Calculated properties

formula & space group & case & theory & remark & result \\
\hline
bulk diffusion of niobium in bcc molybdenum & - & - & RPBE & the same calculation in r2SCAN missed its lab check & energy of substitutional Nb relative to the lowest-energy Nb configuration there 0.00 eV; energy of the Nb–vacancy pair on the Mo lattice sites above the Nb ground-state configuration there 2.75 eV \\
aqueous [Sn(C6H6O7)(H2O)2] & - & square pyramidal, singlet, ligand bound by 1 alcohol OH and 2 carboxyl O, protonated at carboxyl O and coordinated alcohol O; ligand, in any protonation state: citrate & ωB97M-V/SMD//B3LYP-D4 with 12 explicit outer waters & - & total IAO charge on the outer water molecules 0.00 e \\
TiSi (titanium silicide) & Pnma & free-standing (010) slab, 1.45 nm thick,, conduction along [001] at 300 K, 8 atomic planes thick & RPBE on rescaled r²SCAN geometries & not checked against measurements & ballistic conductance per unit width 4.61 G₀/nm; ballistic conductance per unit cross-sectional area 0.243 ×10¹⁵ S/m²; per-area ballistic conductance ratio (G/A)/(G/A)_bulk 1.04; σ/σ$_{bulk}$ in the constant relaxation time approximation with τ = τ$_{bulk}$ 0.601 \\
alpha-quartz SiO2 & P3221 & Al on Si's site next to interstitial Li, charge +1, spin 1/2, about C1 symmetry, nucleus: O with 2 Si at 1.59 to 1.64 Å, 2.58 Å from the atom with the most spin & DD-PBE0 on HSE06 geometries & HSE06, which gave the structure, may spread the hole too far & isotropic hyperfine parameter a for ¹⁷O -2.35 MHz; anisotropic ¹⁷O hyperfine coupling constant b (A∥ = a + 2b) -5.57 MHz; e²qQ/h for ¹⁷O -5.39 MHz; net spin within the atom's Voronoi cell 0.026 electrons \\
H transfer from adsorbed CH$_{3}$OH to the surface, leaving adsorbed CH$_{2}$OH, on Ru(0001) already bearing 1.9 MeCp ligands per square nanometer & - & 1.59 nm² surface supercell & harmonic transition-state theory on optB88-vdW//rev-vdW-DF2 & the same calculation in rev-vdW-DF2 missed its lab check on clean surfaces' barriers & lg(k$_{fwd}$/s⁻¹) at 200 °C 5.4; lg(k$_{fwd}$/s⁻¹) at 300 °C 6.5; lg(k$_{fwd}$/s⁻¹) at 400 °C 7.3; log10 of the site-normalized backward rate constant in s⁻¹ at unit coverages, 300 °C 4.5 \\
rhombohedral YOF & R$\bar{3}$m & substitutional Pd impurity at the Y site (Pd$_{Y}$) & HSE06 hybrid DFT & this charge state isn't settled & d$_{min}$(Pd–O), q = +3 1.88 Å; displacement of Pd from the lattice site in charge state +3 0.29 Å \\
amorphous mixed oxide of indium, gallium and zinc in the atomic proportions 1:3:6 & - & O atom (bonded to 2 Ga and 2 Zn; to 1 Ga and 2 Zn without the defect; 3.59 Å from the defect) at an O vacancy holding one H (charge -1; as H on metal; the missing O was bonded to 4 Zn; nearest metals Zn at 1.6 Å, Zn at 1.8 Å, Zn at 1.8 Å, Zn at 2.3 Å and Zn at 3.1 Å) & r2SCAN meta-GGA & not checked against measurements; a learned potential made the glass; metals trap two of the electrons, and in HSE06 such forms are almost never as stable as charge +1; without the cell's charged background, about 0.2 eV higher per unit of positive charge; with the core hole its sign may differ & O 1s binding energy shift without final-state effects, relative to the O average in the defect-free film 0.21 eV; O 1s binding energy shift in the initial-state approximation, relative to the same atom without the defect 0.15 eV \\
unfunctionalized (0001) face of hexagonal La$_{2}$O$_{3}$ & - & N atom (bonded to 2 H and C, and to La of the surface; donating 2 H bonds to O) of intact adsorbed aniline, θ = 0.83 nm⁻² & r²SCAN+rVV10 & - & internuclear distance of the nitrogen-hydrogen bond 1.02 Å; internuclear distance of the nitrogen-carbon bond 1.38 Å; N(adsorbate)-La(surface) bond distance 2.97 Å; shortest H···acceptor distance for H-bonds donated to O 2.15 Å; height h above the top non-H atom of the adsorbate-free slab 2.3 Å \\
amorphous ternary oxide containing indium and gallium in a mole ratio of 2 to 1 & - & Ga atom (bonded to 5 O; 2.95 Å from the defect) at interstitial H (charge -1; as a hydroxyl; nearest metals In at 2.4 Å, In at 2.5 Å, In at 2.5 Å, In at 2.6 Å and Ga at 3.0 Å) & r2SCAN meta-GGA & not checked against measurements; a learned potential made the glass; metals trap two of the electrons, and in HSE06 such forms are almost never as stable as charge +1; includes a lasting rearrangement of the glass; without the cell's charged background, about 0.2 eV higher per unit of positive charge; with the core hole its sign may differ & Ga 1s binding energy shift without final-state effects, relative to the Ga average in the defect-free film 0.00 eV; Ga 1s binding energy shift in the initial-state approximation, relative to the same atom without the defect 0.01 eV \\
adsorbate-free Ge(001)-(2x1) & - & band of the rock of GeH3 bonded to Ge (2 modes per cell) at the reacting site after the step GeH4(g) → GeH3* + H* (at the two atoms of one dimer (bare Ge and bare Ge)), 2.6 nm² supercell & r²SCAN+rVV10 & the product may have lower forms & harmonic vibrational frequency of the band's lowest mode 454 1/cm; highest harmonic frequency in the band 462 1/cm \\
H diffusion into the Si-terminated ZrSi$_{2}$(021) surface & - & axes c < a < b, the most weakly bound atom of an adsorbed layer of 9.8 H atoms/nm² (6 per cell), with the others left on the surface, from its most stable site up to 2.58 Å deep to that 2.58 to 5.16 Å deep & r²SCAN+rVV10 on rescaled rev-vdW-DF2 geometries & not checked against measurements & ZPE-uncorrected overall barrier 0.39 eV \\
perovskite BaZrO$_{3}$ supercell of 8 formula units with 2 Ba replaced by Y and another 1 Ba removed & - & most stable configuration found, relaxed to zero stress, Pmm2, a$_{pc}$ ≤ b$_{pc}$ ≤ c$_{pc}$ & r²SCAN+rVV10 & not checked against measurements & lattice parameter along the a axis 4.118 Å; b-axis length 4.126 Å; lattice parameter c 4.144 Å; formula-unit volume 70.42 Å³; mean octahedron–anion–octahedron bond angle 159.6 ° \\
2H-AlN & - & substitutional Ga impurity at the Al site neighboring a substitutional O impurity at the N site (Ga$_{Al}$–O$_{N}$), charge 0, spin 1/2, about Cs symmetry, nucleus: Al with 4 N at 1.89 to 1.90 Å, 5.34 Å from the atom with the most spin, mean of 2 alike & r²SCAN on HSE06 geometries & this charge is never the stable one & ²⁷Al C$_{Q}$ 1.44 MHz; net spin within the atom's Voronoi cell 0.003 electrons \\
monoclinic ZrO2 & P21/c & Ca on Zr's site next to a vacancy of O, charge -1, spin 1/2, on the O site with 3 Zr at a mean 2.09 Å, about C1 symmetry, nucleus: Zr with 7 O at 2.06 to 2.27 Å, 3.4 Å from the atom with the most spin & r²SCAN on HSE06 geometries & - & net spin within the atom's Voronoi cell 0.008 electrons \\
amorphous Ga-Zn oxide (Ga:Zn = 1:2) & - & Zn atom (bonded to 4 O; 3.67 Å from the defect) at an O vacancy (charge +2; the missing O was bonded to 1 Ga and 3 Zn; nearest metals Zn at 2.1 Å, Ga at 2.3 Å, Zn at 2.5 Å, Zn at 2.7 Å and Zn at 2.9 Å) & HSE06 on r²SCAN geometries & such values missed their lab check; a learned potential made the glass; includes a lasting rearrangement of the glass & ⁶⁷Zn quadrupole coupling constant (C_Q) 48.5 MHz \\
α-Al2O3 & R-3c & interstitial Ru, charge 0, spin 1, about S6 symmetry, nucleus: Al with 6 O at 1.84 to 1.98 Å, 3.69 Å from the atom with the most spin, mean of 6 alike & HSE06 hybrid DFT & the ground state is unsure & ²⁷Al C$_{Q}$ -5.32 MHz; electric field gradient asymmetry parameter 0.48; net spin within the atom's Voronoi cell 0.002 electrons; integrated s spin density inside the atomic PAW sphere 0.001 electrons; PAW-sphere p spin population of the atom 0.001 electrons; atomic d spin population ρ$_{d}$ (PAW sphere) 0.001 electrons \\
hydroxylated wurtzite-phase ZnO(10$\bar{1}$0) carrying 3.0 terminal and 3.0 bridging OH with 3.0 co-adsorbed H$_{2}$O per nm² & - & O atom (in ClMoO2; bonded to Mo; one of 2 alike) of reacted MoO2Cl2 (split into ClHMoO3 (with OH from the slab, with no bond to the surface) and Cl (on Zn)), θ = 0.75 nm⁻² & r²SCAN ΔSCF on r²SCAN+rVV10 geometries & not checked against measurements; other products may be lower & initial-state contribution to the O 1s core-level shift relative to O bonded to Mo in gas-phase MoO$_{2}$Cl$_{2}$ -1.23 eV \\
MoSi2 & I4/mmm & 0.2 at.% excess Si & r²SCAN + transition-state theory with r²SCAN vibrations & this method missed its lab check on diffusion in compounds; a lower path may exist; may not be converged with the cell's size & E$_{a}$(Mo, ⊥ c, 300 °C) for net transport, non-tracer 4.42 eV; common logarithm of the basal-plane net-transport diffusivity (not the tracer value) of molybdenum in cm²/s at 100 °C -63.6; common logarithm of the basal-plane net-transport diffusivity (not the tracer value) of molybdenum in cm²/s at 300 °C -42.7; common logarithm of the basal-plane net-transport diffusivity (not the tracer value) of molybdenum in cm²/s at 400 °C -36.9; basal-plane Arrhenius prefactor of the net-transport diffusivity of Mo, not tracer 0.0002 cm²/s; activation volume for net-transport (non-tracer) diffusion of Mo in the basal plane -0.20 atomic volumes \\
an Al vacancy near the interface of Si3N4 on the polar faces of Al0.25Ga0.75N & - & 5.8 Å into the Al0.25Ga0.75N from interface 1, the metal face, (0001), of Al0.25Ga0.75N against Si3N4, at a site bonded to 4 N & HSE06 hybrid DFT & one site in one model; the defect moves or rebonds away from this site & net magnetic moment (spin only) in charge state +1 0.00 Bohr magnetons; shortest N···N separation across the vacancy, charge state +1 1.28 Å \\
H$_{3}$PO$_{4}$ attack on a Si(OH)$_{3}$-OSi(OH)$_{2}$F cluster representing SiO$_{2}$ with Si–O bond rupture in aqueous medium & - & associative attack at 1 molar etchant, with 3 more water molecules included explicitly & ωB97M-V/SMD//B3LYP-D4 & this method missed its lab check & ΔE‡_elec(gas) contribution to ΔG‡ (25 °C) -44.2 kJ/mol; solvation part of ΔG$_{act}$ (continuum model, T = 25 °C) 40.0 kJ/mol; ZPE part of the Gibbs barrier (25 °C) 10.0 kJ/mol; finite-temperature enthalpy correction to the Gibbs free energy barrier (without ZPVE) at 25 °C -8.6 kJ/mol; entropy term (-TΔS) of the free energy barrier at 25 °C 74.7 kJ/mol \\
Li-doped rocksalt Zn$_{0.67}$Mg$_{0.33}$O with 4.17% cation substitution and charge-compensating vacancies on 2.08% of the oxygen sites & - & zero pressure, one Zn$_{30}$Mg$_{16}$Li$_{2}$O$_{47}$ SQS & HSE06 on r²SCAN+rVV10 geometries & this method missed its lab check & computed VBM–CBM gap (counting any defect levels) 2.83 eV \\
reaction TiCpCl3* → TiCpCl2* + Cl* on Si-terminated C54-TiSi2(111) precovered with 3.3 (Cp) per nm² & - & 1.82 nm² surface supercell & r²SCAN+rVV10//rev-vdW-DF2 & the same calculation in rev-vdW-DF2 missed its lab check on clean surfaces' barriers; only an estimate, as no saddle converged & energy barrier for the surface reaction from the adsorbed initial state 1.00 eV; energy of the activated complex relative to the reactant in the gas phase 0.33 eV \\
W vacancy on Si-terminated C11b WSi$_{2}$(001) & - & unreconstructed surface, lowest-energy termination & DFT (PBEsol) & not checked against measurements; this ideal face wouldn't be stable in equilibrium; may not be converged with the cell's size & effective energy of formation at 300 °C with respect to the bulk stoichiometric crystal -0.07 eV \\
Al(CH3CH(CH2)CH3)2(Me-amd) adsorbed on Al/Cu-terminated η2-CuAl(001) (axes b < c < a) & - & Me-amd: N,N'-dimethylacetamidinate & r²SCAN+rVV10//rev-vdW-DF2 & the same calculation in rev-vdW-DF2 missed its lab check on binding energies; some starts fell apart, so it may be short-lived & adsorption free energy in the harmonic approximation at 200 °C and 10 Pa -0.33 eV; adsorption free energy in the harmonic approximation at 300 °C and 10 Pa 0.04 eV; adsorption free energy in the harmonic approximation at 400 °C and 10 Pa 0.41 eV \\